Simulation summary

Within optB88-vdW, a neutral vacancy on the Ge sublattice (VGe) in monoclinic ordered Sn<sub>0.25</sub>Ge<sub>0.5</sub>Si<sub>0.25</sub>O<sub>2</sub> in P2/m (48-atom cell) (remark: doubtful: the moment doesn't fit the electron count, so bands are partly filled on this k-mesh) is found to have a total magnetization of the cell of 3.888 Bohr magnetons and a largest on-site spin moment of 0.553 Bohr magnetons.
Br substituting for O (BrO) (6-fold site) in cubic Sr<sub>6</sub>HfO<sub>8</sub> in Fm-3m (12.5% Br) was studied in LDA (remark: doubtful: the moment doesn't fit the electron count, so bands are partly filled on this k-mesh), where its total magnetization of the cell equals 0.759 Bohr magnetons and its largest on-site spin moment equals 0.014 Bohr magnetons.